First-principles data

- Ge₄SeSn₃Te₆ (space group C2/m): PET-OMat-S (machine-learned potential) E_f -0.17 eV atom⁻¹